Nb2Pt3 (Immm), (001) surface, 14.2 Å film by r²SCAN+SOC (remark: doubtful: it includes the strain energy of another functional's geometry) => surface formation energy 2.60 J m-2